At the r2SCAN meta-GGA level, the Ba-Ca-Pt compound BaCa$_3$Pt (Pm$\bar{3}$m, no. 221) shows a μ$_{0M}$ of 0.031 T and a spin polarization at the Fermi level of -30 %. At the r2SCAN meta-GGA level, HfZrNi4Ga2 (P-6m2) shows a 4s orbital population per Ga atom (occupied states) of 1.2, an occupied Ga 4s band center relative to the Fermi level of -7.26 eV, a 4p orbital population per Ga atom (occupied states) of 2.6 and an occupied Ga 4p band center relative to the Fermi level of -3.16 eV. At the r2SCAN meta-GGA level, Ti$_2$Fe$_2$Ir$_2$InGa (P$\bar{4}$m2, no. 115) shows a d ln M/d ln V of 1.06 and a bulk modulus of 178 GPa. According to r2SCAN meta-GGA, the Ca-Hf-Rh compound CaHfRh (P4/nmm, no. 129) has a (ρλ)_max (worst transport axis) of 34.8 ×10⁻¹⁶ Ω m².